First-principles data

Within r2SCAN molecular dynamics, the recoil ejection of HfF from the surface of fluorinated monoclinic HfO2(001), with 7.6 bridging F per nm², then modified (O replaced by 2 F: 5.7 per nm²) (kick along the outward normal to the group HfF as a whole, which has 2 Hf-O and 5 Hf-F bonds to the surface and whose Hf lies 1.61 Å below the highest atom, 1.06 nm² cell at 0 K, one trajectory after a recoil of 7.658 eV, the departing fragment being the kicked atoms with any ligands that hung on them, less any that have broken away) (remark: may be off, as the trajectory didn't conserve energy well) is found to have a vertical rise of the escaping fragment at 242.04 fs of 3.52 Å and a vertical rise of the escaping fragment at 308.03 fs of 4.01 Å.

The band of the Si-O stretch of OH bonded to Hf and Si (one mode per cell) at the reacting site after the step Hf-O-H* + AlMe3 → Hf-O-AlMe2* + CH4 (earlier: HfCl4 binds at O-H and loses Cl as HCl, then H2O replaces the grafted group's Cl with OH, releasing HCl (three times)) on α-cristobalite SiO2(101) with 4.9 single silanols per nm² (1.6 nm² cell) was studied in r2SCAN+rVV10 (remark: such values missed their lab check in r2SCAN+rVV10; the product may have lower forms), where its harmonic frequency equals 812 cm-1.